Simulation summary

compound	space group	case	theory	result
Hf1 Se1 Ta1 Te3	Pm	+2% biaxial strain parallel to (001)	r2SCAN+rVV10	average DOS within approximately ±0.2 eV of the Fermi level 0.455 states/eV per atom; strain energy per atom 7.194 meV/atom; mean in-plane stress (negative in compression) 2.006 GPa
Rh8Cu	I4/mmm	-	AM05	average DOS within approximately ±0.2 eV of the Fermi level 1.703 states/eV per atom
Ta2AuAg	Pmma	-	DFT (PBEsol)	average DOS within approximately ±0.2 eV of the Fermi level 0.876 states/eV per atom
In1 Pt2	I4/mmm	15 GPa	rVV10	average DOS within approximately ±0.2 eV of the Fermi level 0.392 states/eV per atom; mean Fermi velocity ⟨v_F⟩ 7.656 10⁵ m/s
LaCr2Si2	I4/mmm	-	r2SCAN meta-GGA	average DOS within approximately ±0.2 eV of the Fermi level 0.453 states/eV per atom; maximum spin magnetic moment on a single atom 3.459 μ_B
delta′-NbN	-	pressure: 1.5 GPa, input prototype: NiAs	WC	average DOS within approximately ±0.2 eV of the Fermi level 0.300 states/eV per atom; mean Fermi velocity ⟨v_F⟩ 4.590 10⁵ m/s
Bi1 La3 Sb3 Sc1	Amm2	keeping the La3YBiSb3 lattice	DFT (PBEsol)	average DOS within approximately ±0.2 eV of the Fermi level 0.163 states/eV per atom
Zr2CrAg	P4/mmm	+1% biaxial strain in the (001) plane	vdW-DF3-opt2	average DOS within approximately ±0.2 eV of the Fermi level 1.063 states/eV per atom; mean Fermi velocity ⟨v_F⟩ 2.930 10⁵ m/s